Calculations on the (110) surface plane of Ga3N2P (Cmc21) (10.2 Å slab) with PBEsol yield a theoretical smallest direct gap of 1.693 eV. Calculations on the (010) surface plane of Fe2P2O7 (P21/c) (14.7 Å slab) with HSE06 yield an IP of 5.86 eV. Calculations on PdIn (Pm-3m) with LDA (VWN) yield a D(E) averaged from about 0.4 eV below to about 0.4 eV above EF of 0.358 states/eV per atom. With r²SCAN, we obtain for the (010) surface plane of vanadium sulfide (V3S4) (C2/m) (7.9 Å slab) (remark: not the ground state; doubtful) a net magnetic moment μ of 0.66 μB/atom. Calculations on neutral aluminum on the phosphorus site (site 1 of 5) in In4Al2NP5 (Pm) (supercell size: 24 atoms, reference: pure elements) with vdW-DF3-opt1 (remark: doubtful: it includes the strain energy of another functional's geometry) yield an E_f of 3.12 eV. With MACE-MPA-0 (machine-learned potential), we obtain for a neutral Sn vacancy (next to 6 Te) in Sn2AsTe (P-3m1) (36-atom cell, from the pure elements) an E_f of 0.57 eV. Calculations on the (11-20) surface of CsAgSnCl6 (P312) (6.8 Å film) with LDA yield an IP of 6.72 eV. Calculations on the (110) surface plane of Si2GeSn (Fmm2) (slab thickness 13.0 Å, H-passivated) with LDA yield a theoretical smallest direct gap of 0.904 eV. Calculations on a neutral rhodium-site vacancy (5-fold site) in lanthanum rhodium gallium silicide (La2Rh3GaSi4) (P-4m2) (periodic cell with 30 atoms) with r2SCAN+SOC yield a D(E) averaged from about 0.4 eV below to about 0.4 eV above EF of 0.463 states/eV per atom. Calculations on vanadium-site magnesium in orthorhombic V2O5 (Pmmn) (1 in every 8 substituted) with PBEsol (remark: doubtful: the cell's symmetry or starting geometry may have kept it from a lower structure) yield an energy of substitution of 6.26 eV. Calculations on the (100) surface plane of Ti-Ni compound TiNi3 (I4/mmm) (5.3 Å slab) with r²SCAN yield a vacuum work function of 4.36 eV. With BEEF-vdW, we obtain for a neutral thallium-site vacancy in thallium mercury selenide (Tl2Hg3Se4) (C2/c) (supercell size: 36 atoms, reference: pure elements) (remark: doubtful: it includes the strain energy of another functional's geometry) an E_f of 1.53 eV. Calculations on the (100) surface plane of Ir-Cu compound IrCu (C2/m) (17.1 Å slab) with r²SCAN yield a D(E) averaged from about 0.2 eV below to about 0.2 eV above EF of 1.145 states/eV per atom. Calculations on the (11-20) surface plane of AlGeP (P3m1) (9.8 Å slab) with TM yield an IP of 5.08 eV. Calculations on tin-site silicon in chalcopyrite ZnSnAs2 (I-42d) (1 in every 8 substituted) with HSE06 yield an energy of substitution of 0.11 eV. Calculations on a sheet of silver copper sulfide (AgCuS6) (C2/m) (number of layers: 2) with r2SCAN+D4 yield a D(E) averaged from about 0.2 eV below to about 0.2 eV above EF of 0.330 states/eV per atom.